First-principles data

[HSE06 on r2SCAN geometries] amorphous InGaZnO4 of low density (4.75 g/cm³), O atom (bonded to 1 In, 1 Ga and 2 Zn; 2.60 Å from the defect) at an O vacancy holding two H (charge +2; as one H on metal and a hydroxyl; the missing O was bonded to 2 In, 1 Ga and 1 Zn; nearest metals Ga at 1.9 Å, In at 2.2 Å, In at 2.6 Å, Zn at 2.6 Å and Zn at 3.5 Å) (remark: such values missed their lab check; a learned potential made the glass; the sign means little, as η is near 1): quadrupole coupling C_Q of ¹⁷O = -2.54 MHz